Calculated properties

Within r²SCAN molecular dynamics, one impact of a neutral 15 eV He atom on bare W(100) surface (incident along the normal, on a line that passes 1.86 Å from W at the top and 1.99 Å from W at the top, slab at 0 K, depths below the host's highest atom, negative above it) (remark: one trajectory, not a mean) is found to have an E_kin of the slab at 58.9 fs of 1.28 eV and an E_kin of the slab at 101.2 fs of 1.21 eV.
Within r²SCAN molecular dynamics, one impact of a neutral 6.8 eV Xe atom on bare Pt(111) surface (incident at 45° from the normal, on a line that passes 1.72 Å from Pt at the top and 1.99 Å from Pt at the top, slab at 0 K, depths below the host's highest atom, negative above it) (remark: one trajectory, not a mean) is found to have an E_kin of the slab at 135.2 fs of 1.15 eV, an E_kin of the slab at 187.8 fs of 0.88 eV, an E_kin of the slab at 237.7 fs of 0.70 eV, an E_kin of the slab at 287.2 fs of 0.89 eV, an E_kin of the slab at 336.8 fs of 1.11 eV and an E_kin of the slab at 380.7 fs of 0.98 eV.